Simulation summary

Experimentally, Mg2GeO4 (spinel, Fd-3m) has an optical gap of 5.1 eV (film, spectroscopic ellipsometry).
Q: What does vdW-DF2 give for the (001) surface of Mg2GeO4 (Fddd) (5.4 Å film)?
A: The calculated band gap is 2.76 eV.